DFT results

When PdNiCo4Zr4 (Pmmm) (1:1 superlattice) is calculated with BLYP (remark: doubtful: it includes the strain energy of another functional's geometry), the formation energy from the elements is -0.36 eV per atom.
When MgCaGeSiN4 (P1) (2:2 superlattice) is calculated with WC (remark: doubtful: it includes the strain energy of another functional's geometry), the formation energy from the elements is -1.14 eV per atom.
We ran PBEsol on Sc3C (R-3m) and found that its formation energy from the elements is -0.29 eV per atom.
When PtCs2H2 (I4/mmm) is calculated with PET-MAD-S 1.6+D3(BJ) (machine-learned potential), the formation energy from the elements is -0.37 eV per atom.
We ran r2SCAN+SOC on ordered HfZr0.5Ti0.5N (Pm) (1:1 superlattice) (remark: doubtful: it includes the strain energy of another functional's geometry) and found that its formation energy from the elements is -1.34 eV per atom.
When Mg3Cd3S2Te4 (Cm) is calculated with revTPSS (remark: doubtful: it includes the strain energy of another functional's geometry), the formation energy from the elements is -0.76 eV per atom.
When CoScBC (Pmm2) (1:1 superlattice) is calculated with WC (remark: doubtful: it includes the strain energy of another functional's geometry), the formation energy from the elements is -0.36 eV per atom.
When Lu2NAs (R-3m) is calculated with HSE06 (remark: doubtful: it includes the strain energy of another functional's geometry), the formation energy from the elements is -1.56 eV per atom.
We ran SCAN+rVV10 on AuAgF4 (Pmmn) (2:2 superlattice) (remark: doubtful: it includes the strain energy of another functional's geometry) and found that its formation energy from the elements is -1.08 eV per atom.
When fluorite-type NiSi2 is calculated with rSCAN, the formation energy from the elements is -0.33 eV per atom. In experiments on it, the formation enthalpy is -94.2 kJ/mol (298 K).
When Hf4Cr2ZnCd (Pmmm) (2 + 2 superlattice) is calculated with TM (remark: doubtful: it includes the strain energy of another functional's geometry), the formation energy from the elements is 0.00 eV per atom.
When Co2PdMoGe2 (P4mm) is calculated with PBEsol, the formation energy from the elements is -0.21 eV per atom.